compound  case  method  remark  ΔE_mix vs. isostructural 2D Bi2Se2Te and 2D Sb2Se2Te [meV per atom]
Bi3SbSe4Te2  2D sheet  PET-MAD-S 1.6 (machine-learned potential)  -  -0.237
BiSbSe2Te  sheet  GGA-PBE  doubtful: the cell and its end members may not have kept one structure  -1.316
BiSb5Se6Te3  2D sheet  PBE+D3  doubtful: it includes the strain energy of another functional's geometry  -0.644
Bi4Sb2Se6Te3  2D sheet  GGA-PBEsol  doubtful: it includes the strain energy of another functional's geometry  -1.515